compound & system & theory & ΔE (vs. P3m1 phase) [meV atom⁻¹] \\
\hline
wurtzite carborundum & initial structure: wurtzite & GGA-PBE & 3.21 \\